First-principles data

Within RPBE, molybdenum diffusion along the Σ5 (310)[001] symmetric tilt grain boundary in fcc rhodium (remark: the same calculation in r2SCAN missed its lab check) is found to have a barrier to molybdenum migration by an interstitial or interstitialcy mechanism along [001] of 0.39 eV and a barrier to molybdenum migration by an interstitial or interstitialcy mechanism along [1$\bar{3}$0] of 0.57 eV.